First-principles data

Task: estimate the r2SCAN meta-GGA result for Pd3CuZn4 (P4/mmm).
Answer: average Bader charge of Pd -0.48 e, average Bader charge of Cu -0.17 e and average Bader charge of Zn 0.40 e

Task: estimate the r2SCAN+rVV10 result for HgAl2Te3Se (P1).
Answer: average Bader charge of Hg 0.22 e, average Bader charge of Al 2.05 e, average Bader charge of Te -1.02 e and average Bader charge of Se -1.27 e

Task: estimate the r2SCAN meta-GGA result for Ag4ZnGa (Pmm2).
Answer: average Bader charge of Ag -0.12 e, average Bader charge of Zn 0.26 e and average Bader charge of Ga 0.21 e

Q: What does r2SCAN+rVV10 give for K6EuI8 (Fm-3m)?
A: The average Bader charge of K is 0.83 e, the average Bader charge of Eu is 1.47 e and the average Bader charge of I is -0.81 e.